Simulation summary

[PBEsol] GeSnC in P3m1: DOS at the Fermi level = 0.321 states/eV per atom
[r2SCAN] L12 Pt3In in Pm-3m, -1.6% biaxial strain in the (111) plane: DOS at the Fermi level = 0.722 states/eV per atom, Fermi velocity averaged over the Fermi surface = 4.190 10⁵ m/s
[PBEsol] tetragonal Mg7La in P4/mmm: DOS at the Fermi level = 0.536 states/eV per atom, shear modulus (VRH average) = 23.45 GPa, Young's modulus (Voigt–Reuss–Hill average) = 58.17 GPa, elastic constant C11 = 76.22 GPa, elastic constant C12 = 8.18 GPa, elastic constant C13 = 29.47 GPa
[SCAN] tetragonal Ag4PdNiSn2 in P-4m2 (remark: doubtful): DOS at the Fermi level = 0.392 states/eV per atom
[rVV10] SnReS3Se in P3m1, at 1.5 GPa: DOS at the Fermi level = 0.403 states/eV per atom, electron spin polarization in an energy window around EF = 78.79 %, max. atomic spin moment ms = 0.822 μ_B
[LDA] tetragonal PtAg2Ir3 in P4mm: DOS at the Fermi level = 0.743 states/eV per atom
[PBEsol] orthorhombic InBi in Pmmn, -3% biaxial strain in (001), no Poisson relaxation: DOS at the Fermi level = 0.427 states/eV per atom, avg. in-plane stress (+ = tension) = -4.420 GPa
[PBEsol] cubic SbO2 in Fm-3m: DOS at the Fermi level = 0.472 states/eV per atom, Fermi velocity averaged over the Fermi surface = 3.956 10⁵ m/s, shear modulus (VRH average) = 59.25 GPa, Young's modulus (Voigt–Reuss–Hill average) = 159.8 GPa, elastic constant C11 = 329.5 GPa, elastic constant C12 = 99.40 GPa
[PBE] PbGe in P63/mmc, at 4.5 GPa: DOS at the Fermi level = 0.527 states/eV per atom
[AM05] orthorhombic Fe4Se3Te in Pmm2, biaxially strained by +2% in the (001) plane: DOS at the Fermi level = 1.119 states/eV per atom, electron spin polarization in an energy window around EF = -40.20 %, max. atomic spin moment ms = 2.131 μ_B
[r2SCAN] tetragonal Ti2Fe4SnC in P4/mmm, external pressure of 10 GPa: DOS at the Fermi level = 0.099 states/eV per atom
[PBEsol] tetragonal BaSrTa2O6 in P4/mmm, -1.6% strain applied along the [100] axis (remark: doubtful: the k-mesh, or the interpolation on it, may be too coarse): DOS at the Fermi level = 0.245 states/eV per atom
[r2SCAN] TiNi in P4/nmm, +1% biaxial strain in the (001) plane: DOS at the Fermi level = 1.180 states/eV per atom, Fermi velocity averaged over the Fermi surface = 2.109 10⁵ m/s
[PBEsol] tetragonal RuNiAl2 in P4/mmm, +3.6% axial strain along [001] at fixed cross-section: DOS at the Fermi level = 0.362 states/eV per atom, Fermi velocity averaged over the Fermi surface = 5.270 10⁵ m/s, ΔE vs. the undeformed cell = 15.46 meV atom⁻¹, uniaxial stress (tension positive) = 10.44 GPa
[r2SCAN+rVV10] monoclinic SnCuO2 in Cm: DOS at the Fermi level = 0.259 states/eV per atom
[PBE] orthorhombic MnPtPd2Co4 in Pmmm: DOS at the Fermi level = 1.212 states/eV per atom, electron spin polarization in an energy window around EF = -66.59 %, max. atomic spin moment ms = 3.353 μ_B
[rev-vdW-DF2+U] cubic Gd2CoTiO6 in Fm-3m: DOS at the Fermi level = 0.246 states/eV per atom, electron spin polarization in an energy window around EF = 95.79 %, max. atomic spin moment ms = 6.865 μ_B
[RPBE] tetragonal TiInN2 in P4/mmm: DOS at the Fermi level = 0.482 states/eV per atom, Fermi velocity averaged over the Fermi surface = 4.185 10⁵ m/s, shear modulus (VRH average) = 90.72 GPa, Young's modulus (Voigt–Reuss–Hill average) = 232.8 GPa, elastic constant C11 = 355.0 GPa, elastic constant C12 = 91.41 GPa
[LDA] tetragonal PtNi3Al4 in P4/mmm, biaxially strained by +0.8% in the (001) plane: DOS at the Fermi level = 0.402 states/eV per atom
[r2SCAN] orthorhombic LaPtInSi2 in Pmm2, +2% strain applied along the [100] axis: DOS at the Fermi level = 0.352 states/eV per atom
[PBE] orthorhombic TiTaNi2Al4 in Pmm2, under +2.25% shear between [001] and [010]: DOS at the Fermi level = 0.640 states/eV per atom
[PBEsol] hexagonal TaVC2 in P-6m2, external pressure of 3 GPa: DOS at the Fermi level = 0.408 states/eV per atom, Fermi velocity averaged over the Fermi surface = 4.508 10⁵ m/s
[PBEsol] trigonal NiZnGe2 in P-3m1: DOS at the Fermi level = 0.399 states/eV per atom, Fermi velocity averaged over the Fermi surface = 8.008 10⁵ m/s, shear modulus (VRH average) = 40.78 GPa, Young's modulus (Voigt–Reuss–Hill average) = 107.8 GPa, elastic constant C11 = 154.4 GPa, elastic constant C12 = 92.48 GPa
[r2SCAN] tetragonal RbYMo2O6 in P4/mmm, lattice parameters set to RbYV2O6 values: DOS at the Fermi level = 0.315 states/eV per atom
[r2SCAN+D3(BJ)] ScGaSe2Te in R3m: DOS at the Fermi level = 0.195 states/eV per atom
[PBE] monoclinic W2NbS4Se2 in Cm: DOS at the Fermi level = 0.364 states/eV per atom
[PBEsol] hexagonal Li2Ga in P-62m: DOS at the Fermi level = 0.277 states/eV per atom
[LDA] tetragonal RuO2 in P42/mnm: DOS at the Fermi level = 0.572 states/eV per atom
[PBEsol] Ti3Zn in Pm-3m: DOS at the Fermi level = 0.957 states/eV per atom, Fermi velocity averaged over the Fermi surface = 1.992 10⁵ m/s
[PBEsol] hexagonal PtPd3 in P-6m2, external pressure of 2 GPa (remark: doubtful): DOS at the Fermi level = 2.156 states/eV per atom
[LDA] SrRuO3 in Cmcm, at 5 GPa: DOS at the Fermi level = 0.424 states/eV per atom
[RPBE] Cu5NiSn2 in Amm2, at 2.5 GPa: DOS at the Fermi level = 0.379 states/eV per atom